compound; symmetry; system; functional; remark; result; experimental value
Ag₂Pd₆B; Fm3̄m; neutral boron-site vacancy (V_B), 36-site supercell, all Δμ = 0 relative to the elemental phases; PBEsol; doubtful; formation enthalpy 1.5 eV; -
Y₈Ge₃Se₅; R3̄m; -; r2SCAN; -; density of states N(E) averaged over approximately EF ± 0.4 eV 0.238 states/eV per atom; -
MgPdF6; R-3; (10-10) surface, 4.3 Å film; HSE06; -; computed Eg (direct) 1.398 eV; -
Sn₄Rh₃; R3̄m; silver replacing rhodium (Ag_Rh) (next to 2 Rh and 6 Sn), 1/12 substitution; MACE-MPA-0 (machine-learned potential); -; energy of substitution 1.0 eV; -
CdSn₂Te₃; Fmmm; -; r²SCAN+SOC; -; density of states N(E) averaged over approximately EF ± 0.4 eV 0.192 states/eV per atom; -
Ga₂InSb₃; P3m1; -; r2SCAN; -; "lattice constant a 4.437 Å; lattice parameter c 21.82 Å"; -
cubic ScF₃; -; bromine replacing fluorine (Br_F), 1/24 substitution; r2SCAN; -; energy of substitution 3.6 eV; -
Ti13Si3; Pmm2; neutral Ti vacancy (site 7 of 9), 32-atom cell; SOGGA; -; density of states N(E) averaged over approximately EF ± 0.4 eV 1.160 states/eV per atom; -
RuMo₂V₃; P4/mmm; cobalt replacing ruthenium (Co_Ru), 1/4 substitution; r2SCAN; -; "density of states N(E) averaged over approximately EF ± 0.4 eV 0.679 states/eV per atom; near-EF spin polarization 9.47 %; total spin magnetic moment of the cell 2.456 μ_B; highest spin moment of any atom 1.705 μ_B"; -
Zn₇Se₆Te; Imm2; neutral copper at an interstitial site (Cuᵢ), 28-site supercell, all Δμ = 0 relative to the elemental phases; HSE06; doubtful: it includes the strain energy of another functional's geometry; formation enthalpy 2.6 eV; -
ordered PbS₀.₂₅Se₀.₅Te₀.₂₅; C2/m; (001) slab, 21.3 Å thin film; r2SCAN; -; E_vac − E_CBM 4.3 eV; -
VTe₂; P3̄m1; platinum replacing vanadium (Pt_V), 1/9 substitution; rVV10; -; "lattice constant a 3.811 Å; lattice parameter c 6.384 Å; mean dopant-site bond length (CN = 6) 2.740 Å; ΔV/V (per-atom volumes) 0.682 %"; -
Sn₃CdTe₄; P4/mmm; copper replacing tin (Cu_Sn) (site 1 of 2), 1/12 substitution; r2SCAN; doubtful: the cells may differ in a second way, such as a distortion that only some of them made, so their differences needn't come from the stated change; "lattice constant a 4.491 Å; lattice parameter c 12.44 Å; ΔV/V (per-atom volumes) 0.604 %"; -
ordered MoSSe₀.₅Te₀.₅; -; bromine replacing selenium (Br_Se) in a sheet, 1/6 substitution; HSE06; -; "computed largest eigenvalue gap in the neighborhood of the Fermi level 0.762 eV; computed E_gap (HOMO-LUMO) 0.752 eV; total spin magnetic moment of the cell 1 μ_B; highest spin moment of any atom 0.521 μ_B"; -
ordered In₂S₀.₅SeTe₁.₅; Cm; antimony replacing tellurium (Sb_Te) (site 1 of 3), 1/9 substitution; SOGGA; doubtful: it includes the strain energy of another functional's geometry; energy of substitution 0.6 eV; -
MnMoV₂; F4̄3m; (110) slab, 4.2 Å thin film; r2SCAN; -; density of states N(E) averaged over approximately EF ± 0.2 eV 1.083 states/eV per atom; -
InGa6P7; Imm2; -; r²SCAN+D3(BJ)-ATM; -; "computed largest eigenvalue gap in the neighborhood of the Fermi level 1.716 eV; computed E_gap (HOMO-LUMO) 1.716 eV"; -
CaNi4AsP2; P4/mmm; neutral As-on-P antisite, 32-atom cell, from the pure elements; HSE06; doubtful: it includes the strain energy of another functional's geometry; formation enthalpy 0.4 eV; -
ordered GaP₀.₈Sb₀.₂; Cm; (010) slab, 3.9 Å thin film; HSE12; -; VBM depth below vacuum 6.0 eV; -
Ni₃CoYb₂Si₄; C222; -; HSE06; doubtful: it includes the strain energy of another functional's geometry; ΔH_mix relative to YbNi₂Si₂ (I4/mmm) and YbCo₂Si₂ (I4/mmm) -39.66 meV/atom; -
Bi₄Rh; P4/nbm; -; HSE12s; -; computed band-gap energy 0.0 eV; Bi4Rh (hexagonal): band gap 0 eV (a metal, no gap)
LiSnBr3; R3c; (11-20) surface, 14.4 Å film; HSE06; -; computed band-gap energy 3.5 eV; -
SnPtS3Te; Cm; As substituting for Te (site 1 of 2), 1 in 4; HSE06+D3(BJ); -; density of states N(E) averaged over approximately EF ± 0.4 eV 0.103 states/eV per atom; -
CrCa₃N₃; Cmcm; (001) slab, 5.0 Å thin film; r²SCAN+rVV10; -; E_vac − E_CBM 2.8 eV; -
Cd₆S₅Se; P2/m; phosphorus replacing selenium (P_Se), 1/4 substitution; HSE06; -; energy of substitution 2.5 eV; -
PdCo₆Fe; P3m1; (112̄0) slab, 3.8 Å thin film; HSE12; doubtful: the run may have ended in a false, metastable or unconverged electronic or spin state; WF 4.2 eV; -
Pd₅La₂P₂; P4/mmm; -; SCAN+rVV10; -; density of states N(E) averaged over approximately EF ± 0.4 eV 0.285 states/eV per atom; -
TaNa₃S₄; I4̄2m; (100) slab, 9.2 Å thin film; r2SCAN; -; surface energy 0.4 J/m^2; -
AlBAs₂; P4̄m2; (100) slab, 9.1 Å thin film; HSE06; -; E_vac − E_CBM 4.4 eV; -
Co₅Te₆; R3̄; (101̄1) slab, 16.2 Å thin film; r2SCAN; -; surface energy 0.6 J/m^2; -
AgAu₂Pd₄; P1; neutral gold-site vacancy (V_Au) (next to 2 Ag, 2 Au and 8 Pd), 28-site supercell, all Δμ = 0 relative to the elemental phases; r2SCAN; -; formation enthalpy 1.5 eV; -
AuSr₆N; C2/m; neutral nitrogen-site vacancy (V_N), 32-atom simulation cell; r2SCAN; -; "average outward displacement of the defect's nearest neighbors 0.338 Å; maximum host-atom displacement 0.404 Å"; -